First-principles data

| formula | space group | case | method | result |
|---|---|---|---|---|
| PtNi₂Si₄ | R3̄m | - | PBEsol | elastic modulus C33 388.4 GPa; elastic modulus C44 86.80 GPa; Poisson's ratio from the Hill-averaged bulk and shear moduli 0.330; longitudinal sound velocity vl (polycrystalline) 6.040 km s⁻¹; aggregate shear-wave velocity VS 3.046 km s⁻¹; θD from elastic constants 427.0 K |
| Sr₂AsCl(112̄0) surface | R3̄m | 4.5 Å film | r²SCAN+SOC | conduction band minimum below the vacuum level 2.11 eV |